Calculated properties

Calculations on the (100) face of CdHg2Zn2Se5 (I-4m2) (film 4.2 angstroms in thickness) with HISS yield an IP of 6.2 eV.
Calculations on the (100) face of YMoO3 (Pnma) (film 11.8 angstroms in thickness) with r²SCAN (remark: not the ground state) yield an IP of 3.3 eV.
With r²SCAN, we obtain for a 2D sheet of SnGeSb4Te8 (C2/m) (2L) an IP of 4.7 eV.
With DFT-LDA, we obtain for the (010) face of Ga3P2As (Cc) (film 17.5 angstroms in thickness) an IP of 5.3 eV.
With DFT-LDA, we obtain for the (100) face of CsYbI3 (Pnma) (film 8.6 angstroms in thickness) (remark: 4f levels left out) an IP of 6.3 eV.
With optPBE-vdW, we obtain for the (100) face of Pb3Sn2S3Se2 (I4mm) (film 8.4 angstroms in thickness) an IP of 4.7 eV.
Calculations on a 2D sheet of ordered WS1.5Te0.5 with HISS (remark: doubtful) yield an IP of 6.4 eV.
With r²SCAN, we obtain for a slab cut parallel to the (100) plane of MnGe4Se5 (≈9 Å thick, Ge → Sn substitution at the outermost Ge sites) an IP of 3.9 eV.